DFT results

orthorhombic BaTa$_{2}$Se$_{4}$ (space group #44) by r²SCAN -> cell volume per atom 25.2 Å³ per atom
tetragonal thallous selenide (Tl$_{2}$Se) (space group #97) by r²SCAN+rVV10 -> cell volume per atom 30.2 Å³ per atom
HfBi (space group Cmcm) by r²SCAN -> theoretical bandgap energy 0.00 eV
orthorhombic LaMgAl (space group #74) by r²SCAN+rVV10 -> cell volume per atom 24.6 Å³ per atom
tetragonal LaBiO$_{2}$Te (space group #129) by HSE -> theoretical bandgap energy 0.98 eV
Cs3HgCl5 (space group I4/mcm) by r²SCAN -> magnetic moment 0.00 μB/atom
hexagonal BaAg$_{5}$ (space group #191) by r²SCAN -> mass per unit volume 8.25 g/cm³, energy relative to competing phases -10 meV atom⁻¹, atomisation energy per atom 2.89 eV atom⁻¹, total DOS at the Fermi energy 0.55 per eV per atom
HgPSe2S (space group P-1) by rev-vdW-DF2 -> mass per unit volume 5.56 g/cm³, energy relative to competing phases -3 meV atom⁻¹